Simulation summary

At the DD-RSH-CAM level, a S vacancy in orthorhombic Ge5Te4S (Imm2) (remark: further charges may be stable) shows a (0/-) acceptor level above the valence band of 0.00 eV, a (0/-) acceptor level below the conduction band of 0.37 eV, a (-/2-) double acceptor level above the valence band of 0.00 eV and a (-/2-) double acceptor level below the conduction band of 0.37 eV.